Computed values

With r²SCAN+rVV10, we obtain for NpCa2Cs3S6 (C2/m, no. 12) an electron density of states mass of 3.4 m_e, an effective density of conduction states at 300 K of 1.6e+20 per cm³, a distance to the next conduction band of its spin of 0.07 eV, a distance to the conduction bottom of the other spin of 0.91 eV, a hole mass of 7.8 m_e and a hole density of states mass of 4.5 m_e.
Calculations on Zn6Au5Sc (Immm, no. 71) with r2SCAN yield a volume of 16.1 Å³/atom.
Calculations on Bi2Pd4Ba3 (C2/m, no. 12) with r²SCAN+rVV10 yield an elastic constant (C44) of 25.0 GPa, an elastic constant (C55) of 22.1 GPa, an elastic constant (C66) of 16.8 GPa, an elastic constant (C15) of -11.3 GPa, an elastic constant (C25) of 6.6 GPa and an elastic constant (C35) of 12.7 GPa.
With r²SCAN+rVV10, we obtain for Nb5V3S20 (Cm) a shear modulus of 29.7 GPa, a Young's modulus of 71.3 GPa, a Poisson ratio of 0.20, a density of 3.89 g/cm³, a hydrostatic bulk modulus of 34.3 GPa and a universal anisotropy index of 1.8.
With r2SCAN, we obtain for AlGa2RhSc3Ge2 (Amm2, no. 38) a states at the Fermi level per eV per atom of its element (Sc 3d) of 0.53, a states at the Fermi level per eV per atom of its element (Rh 4d) of 0.22, a states at the Fermi level per eV per atom of its element (Ga 4s) of 0.012, a states at the Fermi level per eV per atom of its element (Ga 4p) of 0.14, a states at the Fermi level per eV per atom of its element (Al 3p) of 0.12 and a states at the Fermi level per eV per atom of its element (Ge 4s) of 0.011.
With r2SCAN, we obtain for La3NiCu2 (Pnma) an electrons per atom (filled shells, Cu 3d) of 9.7 and a band centre from the Fermi level (filled shells, Cu 3d) of -3.18 eV.
With r²SCAN+rVV10, we obtain for N2S3O (Cc, no. 9) an electron density of states mass of 14 m_e, an effective density of conduction states at 300 K of 1.3e+21 per cm³, a distance to the next conduction band of 0.05 eV, a hole mass of 6.0 m_e, a hole density of states mass of 7.3 m_e and an effective density of valence states at 300 K of 4.9e+20 per cm³.
With r²SCAN+rVV10, we obtain for VCuP2S6 (P1, no. 1) a site moments (V) of 1.72 μB.
Calculations on BaCaSe2 (R-3m) with r²SCAN + spin-orbit coupling yield a valence split off energy of 0.40 eV, a valence spin splitting of 0.00 meV, a valence spin splitting coefficient α of 0.00 eV Å, a conduction spin splitting of 0.00 meV and a conduction spin splitting coefficient α of 0.00 eV Å.
With r²SCAN+rVV10, we obtain for PuI2Br6 (C2/c, no. 15) a formation energy of -0.86 eV/atom.
Calculations on Sc10Sb3Te3 (P-62m, no. 189) with r2SCAN (remark: metallic, and in good metals electrons carry most of the heat) yield a bulk over shear modulus of 1.89, a longitudinal sound speed of 4.92 km/s, a transverse sound speed of 2.74 km/s, a mean sound speed of 3.05 km/s, a Debye temperature of 320 K and a minimum lattice thermal conductivity of 0.72 W/(m K).
With r2SCAN, we obtain for Am2Ba3O7 (I4/mmm, no. 139) a largest spin moment within a sphere of 4.66 μB.